Simulation summary

As measured, MgTe (F-43m) has a band gap of 3.4 eV (zincblende, direct, low temperature). We ran TPSSh on zinc-blende magnesium telluride and found that its calculated bandgap is 3.30 eV.

We ran M06-SX on tetragonal ordered Cs₀.₅Na₀.₅LiSe (#99) and found that its calculated bandgap is 2.75 eV.

We ran HSE06+BSE on Sr2AlNbO6 (Fm-3m) (-0.5% biaxial strain in the (110) plane) and found that its electron–hole binding energy of the lowest direct excitonic state is 0.715 eV and its BSE refractive index at 589 nm is 2.196.

We ran PET-MAD-S 1.6 (machine-learned potential) on tetragonal YB₂C₂ (#140) and found that its E_f is -0.58 eV atom⁻¹.

When trigonal Zr₂MoC₂N (#164) is calculated with vdW-DF-cx, the near-Fermi-level density of states (DOS, window half-width ≈ 0.2 eV) is 0.349 states/eV per atom.

As measured, GaAs0.75Sb0.25 (alloy, F-43m) has a band gap of 1.08 eV (film, 300 K, photoemission). We ran rSCAN on trigonal ordered GaAs₀.₇₅Sb₀.₂₅ (#156) and found that its calculated bandgap is 0.00 eV.

We ran PET-OMat-S (machine-learned potential) on monoclinic ordered Ti₂Mo₀.₅W₀.₅Al₃ (#12) and found that its lowest optical-branch frequency at the BZ center (negative for an imaginary mode) is 113.7 cm⁻¹.

When tetragonal V₈Au (#139) (-2% biaxial strain in the (001) plane) is calculated with HSE12, the volume is 13.2 A^3/atom.